{"compound": "titanium vacancy defect in the amorphous phase of Ti₃₅Al₁₅N₅₀", "system": "averaged over the different sites", "method": "r2SCAN meta-GGA", "remark": "not checked against measurements; a learned potential made the glass; sites were chosen for an easy hop of the host's atom", "barrier for a nearby titanium atom to jump into the vacant site [eV]": 0.61}
{"compound": "titanium vacancy defect in the amorphous phase of Ti₄₇N₃₃O₂₀", "system": "averaged over the different sites", "method": "RPBE on r²SCAN geometries", "remark": "not checked against measurements; a learned potential made the glass; sites were chosen for an easy hop of the host's atom", "barrier for a nearby titanium atom to jump into the vacant site [eV]": 0.94}
{"compound": "titanium vacancy defect in the amorphous phase of Ti₄₂C₁₇N₄₁", "system": "averaged over the different sites", "method": "r2SCAN meta-GGA", "remark": "not checked against measurements; a learned potential made the glass; sites were chosen for an easy hop of the host's atom", "barrier for a nearby titanium atom to jump into the vacant site [eV]": 1.41}